According to LDA, the (110) surface of RbKCl2 (P4/mmm) (9.4 Å film) has a surface energy γ of 0.2 J m⁻².